α-cristobalite SiO2(101) with 4.9 single silanols per nm², loss peak (mostly the antisymmetric Si-O stretch of O bonded to two Si) in the infrared difference spectrum (after less before, reacting groups only, field normal to the surface, 20 cm-1 line width) of the step O-SiMe3* + HfCl4 → O-HfCl3* + SiMe3Cl (earlier: SiMe3(NMe2) binds at O-H and loses NMe2 as HNMe2), 1.6 nm² cell
functional: r²SCAN+rVV10
remark: not checked against measurements; the product may have lower forms
IR intensity loss per cell (equivalent single line of the same peak height): 350 km/mol